Calculated properties

[DFT-r2SCAN] LaVMnP₂ (space group I-4m2, tetragonal) (remark: doubtful): longitudinal speed of sound in a polycrystal = 5.178 km/s, transverse speed of sound in a polycrystal = 2.882 km/s, elastic Debye temperature = 362.6 K
[SCAN+rVV10] V₈Hg (space group I4/mmm, tetragonal): calculated band gap = 0.00 eV
[DFT-r2SCAN] Al4ZrGeO10 (space group Amm2): calculated band gap = 4.72 eV
[DFT-HSE06] PdIn (space group Pm-3m), +3% biaxial strain in the (111) plane, other dimensions held: density of states within about 0.2 eV of the Fermi level = 0.271 states/eV per atom, mean Fermi velocity = 13.45 10⁵ m/s, energy relative to the unstrained cell = 23.02 meV/atom, mean in-plane stress, positive in tension = 6.965 GPa
[DFT-PBEsol] Sc₅In₃ (space group Cmmm, orthorhombic) (remark: without LO-TO splitting): top optical phonon = 238 cm⁻¹
[DFT-PBEsol] Mo₃IrPtAl₃ (space group R3, rhombohedral): density of states within about 0.4 eV of the Fermi level = 0.819 states/eV per atom
[DFT-HSE06] KSrSb (space group P4/nmm): calculated band gap = 1.79 eV
[DFT-r2SCAN] Ir₇Co (space group Fm-3m, cubic): lattice constant a = 7.641 Å, density = 20.91 g/cm³, mean distance to the nearest neighbour = 2.701 Å
[DFT (LDA)] MgZnO₂ (space group I-42d, tetragonal), ε_biax = +1.5% in the (001) plane, all other strains zero: hole mass (harmonic mean over directions) = 0.956 m_e, energy relative to the unstrained cell = 4.541 meV/atom, mean in-plane stress, positive in tension = 4.089 GPa
[r²SCAN0] LiCN (lithium cyanide) (space group Pnma, orthorhombic), +3.6% [001]/[010] shear strain: calculated band gap = 8.44 eV
[DFT-PBEsol] Ge3Si3C2 (space group Pm), +1% biaxial strain in the (001) plane: volume = 16.2 Å³ per atom
[GAM] Cu2ZnSnS4 (space group Pmn21): calculated smallest direct gap = 0.493 eV
[MACE-MPA-0 (machine-learned potential)] SbP₃ (space group R3, rhombohedral): energy of formation = 0.11 eV per atom
[SevenNet-0+D3(BJ) (machine-learned potential)] C2N2O6S2 (space group C2/c), at 6 GPa: lowest optical phonon at the zone centre (negative if imaginary) = 71.80 cm⁻¹
[DFT-r2SCAN] Ba2LaTaO6 (space group C2/m): energy of formation = -3.43 eV per atom
[r²SCAN+rVV10] PdTaF6 (space group Fm-3m): volume = 19.4 Å³ per atom